Calculated properties

We ran PBEsol on cubic Ga1 O2 Rb1 [Fd-3m] ((001) biaxial strain, ε = +1%) (remark: doubtful) and found that its hole effective mass (harmonic mean over directions) is 2.008 mₑ and its mean in-plane stress (negative in compression) is 0.564 GPa.
We ran GLLB-SC on InBr [Cmcm] and found that its hole effective mass (harmonic mean over directions) is 0.354 mₑ.
We ran PBEsol on tetragonal As2 B4 N1 P1 [P-42m] (remark: doubtful: the gap is so narrow that the bands may be inverted) and found that its hole effective mass (harmonic mean over directions) is 0.242 mₑ.
We ran PBEsol on trigonal Al1 Ga5 N6 [P3m1] ((0001)-plane biaxial strain: -1.5%, cell clamped out of plane) and found that its hole effective mass (harmonic mean over directions) is 0.536 mₑ, its elastic strain energy is 7.796 meV per atom and its mean in-plane stress (negative in compression) is -7.685 GPa.